SiF$_{3}$ on Si-terminated Mo$_{3}$Si(110) with 14.8 F atoms per nm² preadsorbed (slab area 1.35 × 10⁻¹⁴ cm² per cell) was studied in optB88-vdW//rev-vdW-DF2 (remark: the same calculation in rev-vdW-DF2 missed its lab check on clean surfaces; the surface itself rearranges; the layer rearranges into a higher form than its reference, and a lower one may exist; the layer has a lower arrangement that the search missed; may include a further rebuilding of the surface), where its formation energy (against HF(g), SiH4(g) and H2(g)) equals -3.91 eV and its change in adsorption energy from the clean surface (positive if weaker) equals 0.89 eV. adsorbed MoP(PF$_{3}$)$_{2}$ on β-phase Mo$_{2}$N(001) with a mixed Mo–N termination was studied in r2SCAN+rVV10//rev-vdW-DF2 (remark: the same calculation in rev-vdW-DF2 missed its lab check), where its formation energy (against Mo(s), HF(g), PH3(g) and H2(g)) equals -7.37 eV. SiH$_{3}$SiH$_{2}$ adsorbed on Si-terminated IrSi(011) (b < a < c) precovered with 8.9 Cl nm⁻² (slab area 1.57 × 10⁻¹⁴ cm² per cell) was studied in RPBE//rev-vdW-DF2 (remark: the same calculation in rev-vdW-DF2 missed its lab check on clean surfaces), where its formation energy (against SiH4(g) and H2(g)) equals 0.18 eV. Within optB88-vdW//rev-vdW-DF2, CH2 adsorbed on Ir(211) precovered with 8.2 CH3 per nm² (1.09 nm² cell) (remark: the same calculation in rev-vdW-DF2 missed its lab check on clean surfaces; the layer rearranges into a higher form than its reference, and a lower one may exist) is found to have a formation energy (against CH4(g) and H2(g)) of 1.40 eV and a change in adsorption energy from the clean surface (positive if weaker) of 1.30 eV. O interstitial near the amorphous Al$_{2}$O$_{3}$/amorphous InGaZn$_{4}$O$_{7}$ interface (0.3 Å into the amorphous Al2O3 from interface 2, bonded to 3 Al at charge 0, bonded to 3 Al at charge -2, Fermi level at the VBM of amorphous InGaZn4O7, against O2 molecules) was studied in HISS (remark: one site in one model; the defect moves or rebonds away from this site; not checked against measurements), where its formation energy (charge 0) equals 0.59 eV. a Ge monovacancy in the vicinity of the Si$_{0.5}$Ge$_{0.5}$(001)/SiO$_{2}$ interface with Si$_{0.5}$Ge$_{0.5}$ epitaxially strained to Si (9.0 Å inside the Si$_{0.5}$Ge$_{0.5}$ at interface 2, a site bonded to 2 Ge and 2 Si, Fermi level at Si$_{0.5}$Ge$_{0.5}$ VBM, with Ge as reservoir) was studied in HISS (remark: one site in one model; not checked against measurements), where its formation energy (charge +1) equals 4.09 eV and its formation energy (charge -4) equals 8.08 eV. Within r2SCAN+rVV10//rev-vdW-DF2, Al(N(CH3)2)(Me-amd) adsorbed on Al/Cu-terminated η2-CuAl(001) (axes b < c < a) (Me-amd: N,N'-dimethylacetamidinate) (remark: the same calculation in rev-vdW-DF2 missed its lab check) is found to have a formation energy (against Al(s), CH4(g), NH3(g) and H2(g)) of 3.72 eV. Within HSE06, C substituting for Si close to the interface between Al$_{2}$O$_{3}$ and 4H-SiC(0001) (1.0 Å into the 4H-SiC from interface 1, the Si face, (0001), of 4H-SiC against Al2O3, at a site bonded to 3 C + 1 O, Fermi level at the VBM of 4H-SiC, against graphite and Si) (remark: one site in one model; includes a wider rearrangement of the stack; not checked against measurements) is found to have a formation energy (charge +2) of 4.23 eV, a formation energy (charge 0) of 4.11 eV and a formation energy (charge -1) of 7.76 eV. interstitial Cl in amorphous InGaZnO4 (cooled at 3 K/ps) (at a site where it rests at charge -1 as a chloride ion, with Cl bonded to Ga at 2.41 Å, Zn at 2.42 Å, Fermi level at the conduction band minimum, against ½Cl2) was studied in DD-PBE0 (remark: a learned potential made the glass; not checked against measurements; one site in one model; includes a lasting rearrangement of the glass), where its formation energy (charge -1) equals -1.37 eV. single N atom on the Ru(0001) surface bearing 3.1 MeC(NMe)2 per nm² (1.59 nm² cell, Me-amd: N,N'-dimethylacetamidinate) was studied in optB88-vdW//rev-vdW-DF2 (remark: the same calculation in rev-vdW-DF2 missed its lab check on clean surfaces), where its formation energy (against NH3(g) and H2(g)) equals -0.28 eV. an O vacancy near the interface of Al$_{2}$O$_{3}$/SiO$_{2}$ on the (001) surface of Si (0.9 Å into the amorphous SiO2 from interface 4, the lower (001) face of Si against SiO2, at a site bonded to 2 Si, Fermi level at the VBM of Si, against O2 molecules) was studied in r2SCAN (remark: one site in one model; includes a wider rearrangement of the stack; not converged with the cell's size; not checked against measurements), where its formation energy (charge +1) equals 7.46 eV. Within HSE06, W on Hf's site near the interface of amorphous HfO2 on amorphous SiO2 (0.3 Å into the amorphous HfO2 from interface 2, at a site bonded to 7 O, Fermi level at the VBM of amorphous HfO2, against bcc W and hcp Hf) (remark: one site in one model; a hybrid's energy for a metal is a doubtful reference; not checked against measurements) is found to have a formation energy (charge 0) of 6.24 eV and a formation energy (charge -1) of 10.30 eV.